Computed values

Compound; Symmetry; Method; Result
Li2HgInF8; I-4m2; DFT (r2SCAN); distance to the next valence band of its spin 0.09 eV
Au₄InSnSb₂; I4/mmm, no. 139; DFT (r2SCAN); "field gradient Vzz (In) 4.62 ×10²¹ V/m²; field gradient's asymmetry (In) 0.00; quadrupole coupling size (In) 86.2 MHz; highest NQR line (In) 14.4 MHz; field gradient Vzz (Sn) 10.3 ×10²¹ V/m²; field gradient's asymmetry (Sn) 0.00"
Ca₄Ni₂RhC₅; C2/m, no. 12; DFT (r2SCAN); "unscreened plasma energy of free electrons 1.77 eV; least unscreened plasma energy over polarisations 0.37 eV; lowest plasmon 13.11 eV; interband onset 0.33 eV; sunlight absorbed by an opaque piece 63 %; daylight through a 10 nm film 41 %"
Mg₂Rh₃Al₅; C2/c, no. 15; DFT (r2SCAN); "interband ε2 (3 eV) 13; interband ε2 (5 eV) 8.3"
FePt₅Ag₂; I4/mmm, no. 139; DFT (r2SCAN); "sizes of spin moments (with spin-orbit coupling, Fe) 3.52 μB; net spin moment (with spin-orbit coupling) 4.94 μB per formula unit"
MgCrP₄O₁₂; C2/c, no. 15; r²SCAN+U; elastic constant (C46) -7.6 GPa
Rb₂MnV₂O₇; P4₂/mnm, no. 136; r²SCAN+U; "shear modulus 16.1 GPa; Young's modulus 42.3 GPa; Poisson ratio 0.31; density 3.34 g/cm³; hydrostatic bulk modulus 36.8 GPa; universal anisotropy index 0.23"
Rb₂Li₂GeO₄; P1̄, no. 2; r²SCAN shifted to the HSE06 gap; "refractive index at long wavelengths 1.65; electronic permittivity 2.72; refractive index at 589 nm 1.67; birefringence at long wavelengths 0.026; birefringence at 589 nm 0.028; Abbe number 50"
FeCoP₂; Pmn2₁, no. 31; DFT (r2SCAN); "absorption of a small sphere in water (400 to 700 nm) 11 μm²/μm³; absorption of a small sphere in water (700 to 1350 nm) 3.2 μm²/μm³"
ordered Mg₀.₂₅Hg₀.₇₅Te; Pmn2₁, no. 31; r²SCAN+rVV10; volume 34 Å³ per atom
La₂NiRh; Amm2, no. 38; DFT (r2SCAN); "interband ε2 (3 eV) 16; interband ε2 (5 eV) 6.5"
rock-salt cesium bromide; Fm3̄m, no. 225; r²SCAN+rVV10; "electrons per atom (filled shells, Cs 5p) 6.0; band centre from the valence band top (filled shells, Cs 5p) -6.22 eV; electrons per atom (filled shells, Br 4p) 5.8; band centre from the valence band top (filled shells, Br 4p) -0.26 eV"
BaSrCdSbP; Cmc2₁, no. 36; r²SCAN + SOC; r2SCAN gap with the coupling 0.74 eV
NpBeP; P6₃/mmc, no. 194; DFT (r2SCAN); volume 17 Å³ per atom
silicon; P222₁, no. 17; DFT (r2SCAN); energy of formation 0.1 eV per atom
BaCu₂Ge; Pmmn, no. 59; DFT (r2SCAN); energy of formation -0.3 eV per atom